Simulation summary

ordered Zr0.5Ti0.5Ge (Pmma) was studied in DFT-LDA, where its electronic DOS in a window of about ±0.2 eV centered on the Fermi energy equals 0.484 states/eV per atom.